{"formula": "Br2 Cr1 I1", "case": "2D sheet", "xc": "GGA-PBEsol", "remark": "doubtful: the cell and its end members may not have kept one structure", "mixing enthalpy ΔH_mix with respect to CrI₃ and CrBr₃ in the same 2D structure [meV per atom]": 6.442}
{"formula": "Hf2 S6 Ti1", "sg": "C2/m", "case": "2D sheet, layer number N = 1", "xc": "PBE+D3(BJ)", "electron affinity χ [eV]": 5.56}
{"formula": "Hf1 O8 Ti1 Zr2", "sg": "Immm", "xc": "GGA-PBEsol", "cell parameter a [angstrom]": 6.319, "b lattice parameter [angstrom]": 6.751, "c-axis lattice parameter [angstrom]": 6.771}
{"formula": "CoAl", "sg": "R-3m", "case": "(10-11) surface, 7.0 Å film", "xc": "GGA-PBE", "WF [eV]": 4.39}